DFT results

Sn2Mo2SSe7 in P3m1; r2SCAN+rVV10; volume 22.7 A^3/atom
rhodium monoboride in P-6m2; WC; density of states within about 0.2 eV of the Fermi energy 0.329 states/eV per atom; avg. Fermi velocity v_F 3.234 10⁵ m/s
ClF in P21/c, at 1.5 GPa; HSE06+D3; lattice parameter a 6.187 angstrom; unit cell dimension b 3.863 angstrom; cell length c 6.374 angstrom; ρ_calc 2.452 g/cm³; average distance from each atom to its closest neighbor 1.626 angstrom; smallest first-neighbour distance of chlorine 1.626 angstrom
Cd3Pb2STe4 in R3m, using the Cd3Hg2STe4 cell parameters; DFT-r2SCAN; average distance from each atom to its closest neighbor 2.749 angstrom; mean Pb-site bond distance (CN = 4) 2.981 angstrom
CdSn3Se4 in P4/mmm, +4.5% shear, axes [100] and [001]; PET-OMat-S (machine-learned potential); strain-induced change in total energy 2.205 meV/atom; shearing stress 0.581 GPa
CsNa2TlCl4 in P2/m; PET-OMat-S (machine-learned potential); G_H 8.66 GPa; E_Hill 22.40 GPa; Poisson's ratio (Hill) 0.293; polycrystalline longitudinal sound velocity 2.879 km/s; polycrystalline transverse sound velocity 1.557 km/s; elastic Debye temperature θ_D 165.6 K
RhPt in P4/nmm; SOGGA; bulk resistivity × MFP, basal plane 3.878 10⁻¹⁶ Ω m²; ρλ product along [001] 5.285 10⁻¹⁶ Ω m²
Mg2ZnBN3 in P63/mmc; SevenNet-0 (machine-learned potential); compression modulus 106 GPa
Mg2GaBiO6 in R3; AM05; volume 11.0 A^3/atom
Sr5MgSe6 in C2/m; PET-MAD-S 1.6 (machine-learned potential); enthalpy of formation -2.20 eV atom⁻¹
Pt2CuAl in I4/mmm; DFT-HSE06; compression modulus 210 GPa
Mg6SSe2Te3 in Pm, +2.4% biaxial strain in the (100) plane; PET-OMAD-S (machine-learned potential); strain-induced change in total energy 5.950 meV/atom; mean biaxial stress (tension positive) 1.381 GPa
Na2CuAs in Cmcm; DFT-r2SCAN; enthalpy of formation -0.47 eV atom⁻¹
Ti4AgAl3 in I4/mmm; r2SCAN+D3(BJ)-ATM; volume 16.0 A^3/atom
H4SnNCl3 in R3; DFT-HSE06; lowest zone-center optical phonon frequency (negative if imaginary) 45.88 cm-1
Ga7P3As3Sb in R3m; DFT-r2SCAN; lowest zone-center optical phonon frequency (negative if imaginary) 35.92 cm-1; direction-averaged lattice contribution to the thermal conductivity at 300 K 23.15 W/(m K); κ_lat ⊥ c at 300 K 27.12 W/(m K); κ_L along the c axis at 300 K 15.20 W/(m K); directionally averaged lattice thermal conductivity at 300 K without isotope scattering 23.75 W/(m K)